DFT results

We ran HSE06 ΔSCF on r2SCAN geometries on an O atom (neighbours Ga at 1.88 Å (which has 4 O), Zn at 2.00 Å (3 O), Zn at 2.10 Å (4 O), In at 2.18 Å (5 O); 2.97 Å from the defect) at an O vacancy (charge +2; the missing O was bonded to 1 In, 1 Ga and 2 Zn; nearest metals Zn at 2.2 Å, In at 2.5 Å, Ga at 2.7 Å, Zn at 3.0 Å and In at 3.5 Å) in a-InGaZnO4 (cooling rate 3 K/ps) (remark: not checked against measurements; a learned potential made the glass; includes a lasting rearrangement of the glass; without the cell's charged background, about 0.2 eV higher per unit of positive charge) and found that its O 1s core-level binding energy shift relative to the O average in the defect-free film is 0.87 eV.